1. a-SiO2 with Si-CH3 species at an areal density of 4.1 nm⁻², etch step (*O)3Si(CH3) + H2O(g) → (*O)3Si(OH) + CH4(g) (H2O replacing CH3), four-coordinate Si site, Si-O = 1.61/1.64/1.66 Å and Si-C = 1.84 Å in the initial state, 1.84 Å bond dissociates, 1.45 nm² periodic cell: transition-state theory on rev-vdW-DF2//r2SCAN+rVV10 (remark: r2SCAN+rVV10 missed its lab check on barriers; may include the release of crowding strain; one patch of a glass that a learned potential made; one site of one small amorphous model) log10 of the reaction rate per free site in s⁻¹ from the gas phase at 1 Torr and 25 °C -26.6, log10 of the reaction rate per free site in s⁻¹ from the gas phase at 1 Torr and 250 °C -14.4, log10 of the reaction rate per free site in s⁻¹ from the gas phase at 1 Torr and 600 °C -7.7, log10 of the elementary-step rate constant in s⁻¹ from the adsorbed state at T = 25 °C -22.9, log10 of the elementary-step rate constant in s⁻¹ from the adsorbed state at T = 250 °C -8.3, log10 of the elementary-step rate constant in s⁻¹ from the adsorbed state at T = 600 °C -0.6
2. hydrogen-covered silicon (001) 2×1 surface, reaction AsH3(g) + H* → AsH2* + H2(g) (exchange with a surface group; the two bonds swap partners) at a surface Ge atom next to Ge, periodic surface cell, 2.36 nm²: transition-state theory on RPBE//r2SCAN+rVV10 (remark: not checked against measurements) log10 of the reaction rate per free site in s⁻¹ from the gas at 1 Torr and 400 °C -11.2, log10 of the reaction rate per free site in s⁻¹ from the gas at 1 Torr and 600 °C -7.8, log10 of the reaction rate per free site in s⁻¹ from the gas at 1 Torr and 800 °C -5.7, log10 of the reaction rate per free site in s⁻¹ from the gas at 1 Torr and 1000 °C -4.2